Within r2SCAN+rVV10, C16H12Cl2F2N2 [P2_1/c] is found to have a number of 3p electrons per chlorine atom in filled states of 5.0, a band center ε_3p − E_VBM of occupied Cl states of -3.08 eV, a number of 2p electrons per fluorine atom in filled states of 5.2 and a band center ε_2p − E_VBM of occupied F states of -5.90 eV.